Simulation summary

formula, symmetry, functional, remark, enthalpy of mixing ΔH_mix from the C2/c end members BaLaF5 and SrLaF5 [meV atom⁻¹]
BaSrLa2F10, C2, r²SCAN, doubtful: the cell and its end members may not have kept one structure, 2.587